DFT results

compound	case	theory	remark	¹¹⁵In NQCC (C_Q) [MHz]
a-InGaZnO4 model prepared by cooling at 270 K/ps	In atom (bonded to 6 O at 2.08 to 2.37 Å), sample 6, generated by quenching, no defect introduced	LAK on r2SCAN geometries	such values missed their lab check, which had only other elements; a learned potential made the glass	206